Calculated properties

2H-MoS2 (P63/mmc), W on Mo's site next to a vacancy of S by HSE06 => binding energy for (W_Mo–Vac_S) (q = 0) formed from W_Mo (q = 0) + Vac_S (q = 0) (energy released on pairing) -0.03 eV, binding energy for (W_Mo–Vac_S) (q = -1) formed from W_Mo (q = 0) + Vac_S (q = -1) (energy released on pairing) -0.07 eV